DFT results

Compound & Symmetry & Case & Functional & Result \\
\hline
LaPd₃Se₄ & Pm3̄n & - & r²SCAN & volumetric mass density 7.25 g cm⁻³; decomposition energy ΔE_d (compound minus competing phases) -10 meV atom⁻¹; cohesive energy E_c 4.29 eV atom⁻¹; N(E_F) 0.41 per eV per atom \\
Rb2BaCr2O8 & R-3m & - & r2SCAN+U with independent particles and r2SCAN+U's gap, at 589 nm & birefringence at 589 nm (if below the direct band gap) 0.022; refractive index n at 589 nm (below the direct band gap) 2.14 \\
Ta₅W₄ & I4/mmm & (109) surface plane & r²SCAN & work function φ 4.86 eV \\
K₂MgGeTe₄ & I4̄2m & (301) surface plane & r2SCAN+rVV10 & surface energy per unit area 0.41 J m-2 \\